{"compound": "Ir(111)/Si-terminated 3C-SiC(111) coincidence interface containing Ru", "system": "Γ = 1/0.77 atoms/nm², 4:3 interface supercell, twisted by 30°, SiC lattice strained 1.9% and 1.9%", "method": "DFT-r2SCAN", "remark": "not checked against measurements; an idealized interface, with no sites tried inside the SiC; the conductor would break within itself first", "free-surface segregation energy of a substitutional solute in iridium, segregated to the Ir fracture surface (negative if bound) [eV]": -0.10}
{"compound": "S segregated to the coincidence interface between Ir(111) and N-terminated wurtzite AlN(000-1)", "system": "Γ = 1/0.77 atoms/nm², 4:3 interface supercell, twisted by 30°, AlN lattice strained 1% and 1%", "method": "DFT-r2SCAN", "remark": "not checked against measurements; an idealized interface, with no sites tried inside the AlN; the fracture surfaces are metastable", "free-surface segregation energy of a substitutional solute in iridium, segregated to the Ir fracture surface (negative if bound) [eV]": -5.83}
{"compound": "Ge at the Σ5 (310)[001] symmetric tilt grain boundary in fcc Ir", "system": "one solute atom per 0.94 nm²", "method": "DFT-r2SCAN", "remark": "not checked against measurements", "solute energy at the most stable free-surface site on either side of the fracture, relative to substitutional solution in bulk Ir (negative = segregates) [eV]": -2.67}
{"compound": "Mn segregant at the Ta-terminated Ir(111)/WC-type TaN(0001) coincidence interface", "system": "Γ = 1/1.02 atoms/nm², 16:13 interface supercell, twisted by 13.9°, TaN lattice strained 2.7% and 2.7%", "method": "DFT-r2SCAN", "remark": "not checked against measurements; an idealized interface, with no sites tried inside the TaN; the host has moments that may be an artifact; the conductor would break within itself first", "free-surface segregation energy of a substitutional solute in iridium, segregated to the Ir fracture surface (negative if bound) [eV]": -0.27}